DFT results

Mg2WN3 in C2/c / DFT-PBEsol / formation energy: -0.85 eV/atom
Hg2Mg3Se5 in I-4m2 / DFT-HSE06 / formation energy: -0.97 eV/atom
C12F8N4S2 in C2/m / SevenNet-l3i5 (machine-learned potential) (remark: doubtful: it includes the strain energy of another functional's geometry) / formation energy: -0.35 eV/atom
Pd3In2Sn3 in R-3m / MS0 (remark: doubtful: it includes the strain energy of another functional's geometry) / formation energy: -0.20 eV/atom
Pt3Ir2 in R-3m / SCAN (remark: doubtful: it includes the strain energy of another functional's geometry) / formation energy: 0.04 eV/atom
Sn2CdS3 in I4/mmm / DFT-HSE06 (remark: doubtful: it includes the strain energy of another functional's geometry) / formation energy: -0.42 eV/atom
CoIr in Pm-3m / PET-OMat-S (machine-learned potential) (remark: not the ground state) / formation energy: 0.24 eV/atom
GaInLi2Se4 in I-42m / DFT-r2SCAN / formation energy: -0.90 eV/atom
ZnTeSe4 in P2/c / AM05 / formation energy: -0.03 eV/atom
FeRuNaP2 in C2 / DFT-PBEsol (remark: doubtful: it relaxed to a cell whose proportions differ from the given one's by over 8%) / formation energy: -0.59 eV/atom
NiPtIr2 in P4/mmm / vdW-DF2 (remark: doubtful: it includes the strain energy of another functional's geometry) / formation energy: 0.21 eV/atom
CrMoV2N4 in P-6m2 / DFT-PBEsol / formation energy: -0.95 eV/atom